First-principles data

According to TPSS, a neutral vacant Hf site in HfTi4C5 (hafnium titanium carbide) (space group I4/m) (supercell size: 40 atoms) has a density of states N(E) averaged over approximately E_F ± 0.4 eV of 0.230 states/eV per atom.

According to PBEsol, substitutional C on the B site in BaIr2B2 (barium iridium boride) (space group I4/mmm) (on 1 of 10 sublattice sites) has a density of states N(E) averaged over approximately E_F ± 0.4 eV of 0.292 states/eV per atom.